First-principles data

At the r²SCAN level, GaScSr (#129) shows a magnitude of C_Q(Sc) of 15.3 MHz, a highest Sc NQR frequency of 3.28 MHz, a Ga-site V_zz of 5.76 ×10²¹ V/m², a Ga quadrupolar asymmetry parameter η_Q of 0.00, a magnitude of C_Q(Ga) of 23.8 MHz and a highest Ga NQR frequency of 11.9 MHz.
At the r²SCAN+U level, Na2NiF4 (Pbca) shows a magnitude of C_Q(Ni) of 14.9 MHz and a highest Ni NQR frequency of 7.47 MHz.
At the r²SCAN level, CuGa2Pd (#123) shows a magnitude of C_Q(Cu) of 10.9 MHz, a highest Cu NQR frequency of 5.44 MHz, a Ga-site V_zz of -0.89 ×10²¹ V/m², a Ga quadrupolar asymmetry parameter η_Q of 0.00, a magnitude of C_Q(Ga) of 3.68 MHz and a highest Ga NQR frequency of 1.84 MHz.
According to r²SCAN+rVV10, FrAgThS3 (Cmcm) has a magnitude of C_Q(Th) of 1211 MHz and a highest Th NQR frequency of 331 MHz.
At the r²SCAN+rVV10 level, AuGdSeSrTe2 (#63) shows a magnitude of C_Q(Gd) of 131 MHz, a highest Gd NQR frequency of 67.6 MHz, a Te-site V_zz of 26.3 ×10²¹ V/m², a Te quadrupolar asymmetry parameter η_Q of 0.01, a Se-site V_zz of -14.0 ×10²¹ V/m² and a Se quadrupolar asymmetry parameter η_Q of 0.82.
According to r²SCAN+rVV10, AlAsS3 (#12) has a magnitude of C_Q(As) of 132 MHz and a highest As NQR frequency of 66.3 MHz.
At the r²SCAN+U+rVV10 level, KBiMn2Cl8 (P-1) shows a magnitude of C_Q(Bi) of 43.1 MHz, a highest Bi NQR frequency of 7.00 MHz, a Mn-site V_zz of 2.53 ×10²¹ V/m², a Mn quadrupolar asymmetry parameter η_Q of 0.80, a magnitude of C_Q(Mn) of 20.2 MHz and a highest Mn NQR frequency of 5.51 MHz.
According to r²SCAN, MgPdSi2 (#11) has a magnitude of C_Q(Pd) of 148 MHz and a highest Pd NQR frequency of 44.4 MHz.